Calculated properties

compound, system, theory, magnetic moment summed over the atomic spheres of the WCl at 158.89 fs [Bohr magnetons], magnetic moment summed over the atomic spheres of the WCl at 201.78 fs [Bohr magnetons], magnetic moment summed over the atomic spheres of the WCl at 255.19 fs [Bohr magnetons]
"tungsten (110) (clean starting surface, added chlorine coverage 4.7 nm⁻²)", "recoil ejection of WCl from the surface, kick along the outward normal to the group WCl as a whole with ligands that it shared with its neighbours, which has 10 W-W, 1 W-Cl and 2 Cl-W bonds to the surface and whose W lies 1.83 Å below the highest atom, 0.85 nm² cell at 0 K, one trajectory after a recoil of 13.84 eV", r2SCAN molecular dynamics, 3.68, 3.85, 3.91